Computed values

DD-PBE0 on HSE06 geometries predicts that the N_O defect in argutite (GeO2) (charge +2, spin 1/2, about C1 symmetry, nucleus: Ge with 5 O at 1.83 to 1.91 Å and 1 N at 2.04 Å, 2.04 Å from the atom with the most spin) (remark: this charge is never the stable one) has a ⁷³Ge quadrupolar coupling constant of 14.7 MHz and an atomic spin population (Voronoi partitioning) of -0.004 electrons.